compound & space group & functional & elastic Debye temperature [K] \\
\hline
Li2Be2AsSb & P-6m2 & DFT-PBEsol & 372.8 \\